Calculated properties

formula; space group; system; functional; remark; result
In3Se4; R-3m; Zr_In (3-fold site), 1/12 substitution; rVV10; -; electronic DOS in a window of about ±0.4 eV centered on the Fermi energy 0.271 states/eV per atom
LaIrO4; P21/c; -; r²SCAN+rVV10; -; electronic DOS in a window of about ±0.4 eV centered on the Fermi energy 0.632 states/eV per atom
Pb3Sn2HgTe6; Pm; neutral Va_Sn (site 1 of 2), simulation box of 24 atoms; HSE06; -; electronic DOS in a window of about ±0.4 eV centered on the Fermi energy 0.309 states/eV per atom
Mn3Co2Pt2Ni5; Pm; Au_Pt (next to 4 Co, 4 Mn, 2 Ni and 2 Pt), 1/4 substitution; r2SCAN; doubtful: the cell isn't fully relaxed; "electronic DOS in a window of about ±0.4 eV centered on the Fermi energy 0.604 states/eV per atom; spin polarization near the Fermi level -43.91 %; total magnetic moment per cell 38.51 Bohr magnetons; largest local spin magnetic moment μ_spin 3.800 Bohr magnetons"
TaSn4S6Se4; P3m1; Bi_Sn (site 2 of 4), 1/12 substitution; rev-vdW-DF2; -; electronic DOS in a window of about ±0.4 eV centered on the Fermi energy 0.242 states/eV per atom
Mg4Ag5Bi; P4/mmm; -; r²SCAN+rVV10; doubtful; electronic DOS in a window of about ±0.4 eV centered on the Fermi energy 0.252 states/eV per atom
Hf2Zr5C7; R-3m; neutral Va_Zr (site 3 of 3), simulation box of 42 atoms; PBEsol; -; electronic DOS in a window of about ±0.4 eV centered on the Fermi energy 0.279 states/eV per atom
Ba2AgIn2; C2/m; Cd_In (3-fold site), 1/12 substitution; r2SCAN; -; electronic DOS in a window of about ±0.4 eV centered on the Fermi energy 0.548 states/eV per atom
L12 TiAl3; Pm-3m; Re_Al, 1/24 substitution; vdW-DF2; -; electronic DOS in a window of about ±0.4 eV centered on the Fermi energy 0.495 states/eV per atom
ScHfIr2; P4/mmm; Fe_Ir, 1/16 substitution; r²SCAN+rVV10; -; electronic DOS in a window of about ±0.4 eV centered on the Fermi energy 0.430 states/eV per atom
Mn2CoNi5; P4/mmm; Mo_Mn (next to 12 Ni), 1/8 substitution; r2SCAN; -; "electronic DOS in a window of about ±0.4 eV centered on the Fermi energy 0.713 states/eV per atom; spin polarization near the Fermi level -30.55 %; total magnetic moment per cell 44.98 Bohr magnetons; largest local spin magnetic moment μ_spin 3.699 Bohr magnetons"
LaPtAs; P63/mmc; neutral Va_La, simulation box of 24 atoms; OFR2; -; electronic DOS in a window of about ±0.4 eV centered on the Fermi energy 0.432 states/eV per atom
Zr2V3Cr; R-3m; Hf substituting for Zr, 1 in 8; HSE12s; -; electronic DOS in a window of about ±0.4 eV centered on the Fermi energy 0.798 states/eV per atom
YZrSb; I4/mmm; Ga substituting for Sb, 1 in 10; HSE06; -; electronic DOS in a window of about ±0.4 eV centered on the Fermi energy 0.819 states/eV per atom
TaMoS4; R3m; Fe_Ta, 1/4 substitution; HSE12s; -; electronic DOS in a window of about ±0.4 eV centered on the Fermi energy 0.133 states/eV per atom
Ir3NiB3; R-3; neutral Ni_Ir, simulation box of 28 atoms; LDA; -; electronic DOS in a window of about ±0.4 eV centered on the Fermi energy 0.376 states/eV per atom